Computed values

- Ge2Al3GaO8 [#1]: MACE-MPA-0 (machine-learned potential) shear modulus (Hill average) 30.36 GPa, Young's modulus (Hill average) 77.94 GPa, highest zone-centre vibration of the computed cell 959.3 cm⁻¹, energy of mixing from GeGa2O4 and GeAl2O4 in the Ama2 structure 2.130 meV/atom, Poisson's ratio (Hill average) 0.283, longitudinal speed of sound in a polycrystal 5.441 km/s
- ZnCd5STe5 [#156]: Stillinger-Weber (force field) shear modulus (Hill average) 22.10 GPa, Young's modulus (Hill average) 57.37 GPa, elastic constant C11 80.21 GPa, elastic constant C12 33.89 GPa, elastic constant C13 29.37 GPa, elastic constant C33 80.05 GPa
- K2RbNaOI2 [#107]: DFT (LDA) shear modulus (Hill average) 6.12 GPa, Young's modulus (Hill average) 16.66 GPa, elastic constant C11 41.47 GPa, elastic constant C12 8.87 GPa, elastic constant C13 10.07 GPa
- Ca2RbKAsSb [#99]: PET-OMAD-S (machine-learned potential) shear modulus (Hill average) 9.51 GPa, Young's modulus (Hill average) 24.69 GPa, elastic constant C11 40.59 GPa, elastic constant C12 5.66 GPa, elastic constant C13 14.61 GPa, elastic constant C33 32.25 GPa
- SnSrF6 [#148]: SG4 shear modulus (Hill average) 11.86 GPa, Young's modulus (Hill average) 21.03 GPa, elastic constant C11 21.25 GPa, elastic constant C12 -12.04 GPa, elastic constant C13 4.94 GPa
- InRuBa2O6 [#225]: DFT-PBEsol (remark: not the ground state) shear modulus (Hill average) 81.29 GPa, Young's modulus (Hill average) 207.5 GPa, elastic constant C11 278.1 GPa, elastic constant C12 92.66 GPa, elastic constant C44 74.45 GPa, largest spin moment on one atom 1.616 μB
- CoNi2AgAl4 [P4/mmm]: SevenNet-0 (machine-learned potential) shear modulus (Hill average) 38.67 GPa, Young's modulus (Hill average) 106.4 GPa, elastic constant C11 218.0 GPa, elastic constant C12 99.02 GPa, elastic constant C13 127.6 GPa, elastic constant C33 150.7 GPa
- Cd2CuInS4 [I-42m]: DFT-PBEsol shear modulus (Hill average) 21.64 GPa, Young's modulus (Hill average) 58.71 GPa, elastic constant C11 83.12 GPa, elastic constant C12 59.28 GPa, elastic constant C13 60.16 GPa
- Ru2ZrSi [#225]: DFT-r2SCAN shear modulus (Hill average) 112.7 GPa, Young's modulus (Hill average) 291.9 GPa, elastic constant C11 427.3 GPa, elastic constant C12 141.7 GPa, elastic constant C44 96.18 GPa
- Ni2ZrP2 [#164]: PET-OMAD-S (machine-learned potential) shear modulus (Hill average) 63.28 GPa, Young's modulus (Hill average) 168.1 GPa, elastic constant C11 255.1 GPa, elastic constant C12 120.4 GPa, elastic constant C13 111.1 GPa, elastic constant C33 270.2 GPa
- Ni5Sc [#216]: PET-OMat-S (machine-learned potential) shear modulus (Hill average) 75.01 GPa, Young's modulus (Hill average) 194.8 GPa, elastic constant C11 245.1 GPa, elastic constant C12 119.2 GPa, elastic constant C44 84.35 GPa, Poisson's ratio (Hill average) 0.298
- SnCo8Ge [#12]: MACE-MPA-0 (machine-learned potential) shear modulus (Hill average) 46.16 GPa, Young's modulus (Hill average) 123.2 GPa, Poisson's ratio (Hill average) 0.335, longitudinal speed of sound in a polycrystal 4.781 km/s, transverse speed of sound in a polycrystal 2.382 km/s, elastic Debye temperature 333.9 K